[RPBE//rev-vdW-DF2] SiH adlayer on Si-terminated NbSi2(10-12), slab cell with a surface area of 1.53 nm² (remark: not checked against measurements): average formation energy per adsorbate at a coverage of 0.7 nm⁻², relative to gas-phase SiH4 and H2 = -0.47 eV, average formation energy per adsorbate at a coverage of 2.0 nm⁻², relative to gas-phase SiH4 and H2 = -0.53 eV, average formation energy per adsorbate at a coverage of 3.9 nm⁻², relative to gas-phase SiH4 and H2 = -0.50 eV, average formation energy per adsorbate at a coverage of 5.9 nm⁻², relative to gas-phase SiH4 and H2 = -0.38 eV, average formation energy per adsorbate at a coverage of 7.8 nm⁻², relative to gas-phase SiH4 and H2 = -0.24 eV, average formation energy per adsorbate at a coverage of 9.8 nm⁻², relative to gas-phase SiH4 and H2 = -0.14 eV
[optB88-vdW//rev-vdW-DF2] CHC adlayer on Si-terminated NiSi2(111), slab cell with a surface area of 1.15 nm² (remark: not checked against measurements; the surface itself rearranges; at best metastable in rev-vdW-DF2; may be far too high, as forms that rebuild the surface were set aside): average formation energy per adsorbate at a coverage of 13.9 nm⁻², relative to gas-phase CH4 and H2 = 3.87 eV
[RPBE//rev-vdW-DF2] adlayer of tmm on Al/Ru-terminated RuAl(110), 1.01 nm² cell, tmm: trimethylenemethane (remark: not checked against measurements): average formation energy per adsorbate at a coverage of 1.0 nm⁻², relative to gas-phase CH4 and H2 = 4.23 eV, average formation energy per adsorbate at a coverage of 2.0 nm⁻², relative to gas-phase CH4 and H2 = 4.38 eV, average formation energy per adsorbate at a coverage of 3.0 nm⁻², relative to gas-phase CH4 and H2 = 4.62 eV, average formation energy per adsorbate at a coverage of 3.9 nm⁻², relative to gas-phase CH4 and H2 = 5.09 eV
[rev-vdW-DF2] an adlayer of CN on Ru(10-11), 0.93 nm² cell (remark: a forced packing, past saturation): average formation energy ΔE_form per adsorbed species at 11.9 adsorbates/nm², with gaseous CH4, NH3 and H2 as references = 2.52 eV, average formation energy ΔE_form per adsorbed species at 15.1 adsorbates/nm², with gaseous CH4, NH3 and H2 as references = 3.13 eV